Simulation summary

Calculations on the (711̄) surface of scandium zirconium oxide (Sc₄ZrO) (C2/c) with r²SCAN+rVV10 yield a work function of 3.0 eV.

With PBEsol, we obtain for the (210) surface of hafnium titanium silicide (Hf₂TiSi₂) (P4/mbm) a work function of 4.0 eV.

With r²SCAN, we obtain for the (105) surface of Pd2Pt3 (I4/mmm) a work function of 5.5 eV.

With r²SCAN, we obtain for the L12 PtFe₃ (221) surface (Pm3̄m) a work function of 4.5 eV.

Calculations on the (011) surface of Co-Ga compound Co₅Ga₆ (Immm) with r²SCAN yield a work function of 4.2 eV.

With r²SCAN, we obtain for the (211) surface of Fe-Pd compound Fe₃Pd (Fm3̄m) a work function of 4.2 eV.

With r²SCAN, we obtain for the (010) surface of K-Au compound K₃Au₄ (Immm) a work function of 1.6 eV.

With r²SCAN, we obtain for the (110) surface of Fe-Ni-Pt compound FeNiPt₂ (P4/mmm) a work function of 4.7 eV.

With r²SCAN+rVV10, we obtain for the (111) surface of cobalt aluminum boride (Co₃Al₂B₂) (Cmmm) (no spin) a work function of 5.0 eV.

With r²SCAN, we obtain for the (310) surface of hafnium molybdenum silicide (Hf₂MoSi₂) (P4/mbm) a work function of 4.3 eV.

Calculations on the (110) surface of hafnium silicide (Hf₃Si) (P4₂/n) with r²SCAN yield a work function of 3.5 eV.

With r²SCAN, we obtain for the (010) surface of La2IrGa (Amm2) a work function of 2.9 eV.